crystal & symmetry & method & result \\
\hline
Ca$_{2}$Sn (dicalcium stannide) & P4/nmm, No. 129 & G0W0@HSE06 with spin-orbit coupling & inversion energy by G0W0 (negative if inverted) 0.82 eV; margin of the class by G0W0 0.82 eV \\
Se$_{2}$Te & P3$_{1}$, No. 144 & G0W0@HSE06 with spin-orbit coupling & inversion energy by G0W0 (negative if inverted) 1.20 eV \\
hexagonal-diamond germanium & - & G0W0@HSE06 with spin-orbit coupling & inversion energy by G0W0 (negative if inverted) 0.48 eV; margin of the class by G0W0 0.48 eV; lasting inversion energy by G0W0 0.48 eV \\
SrCaAu2As2 & P-3m1 & G0W0@HSE06 with spin-orbit coupling & inversion energy by G0W0 (negative if inverted) -0.85 eV; margin of the class by G0W0 0.09 eV; lasting inversion energy by G0W0 -0.09 eV \\